Computed values

- W6PCl17 (C2): r²SCAN+U+rVV10 shifted to the HSE06 gap RI (long-wavelength limit) 2.36, high-frequency dielectric constant 5.58, refractive index at a wavelength of 589 nm 2.65, double refraction at long wavelengths 0.393, birefringence (λ = 589 nm) 0.630, threshold energy for direct absorption of 1 per micrometer 1.51 eV
- Nd3Si2S8Br (C2/c): r²SCAN shifted to the HSE06 gap RI (long-wavelength limit) 2.38, high-frequency dielectric constant 5.65, refractive index at a wavelength of 589 nm 2.49, double refraction at long wavelengths 0.028, birefringence (λ = 589 nm) 0.035, ν_d 17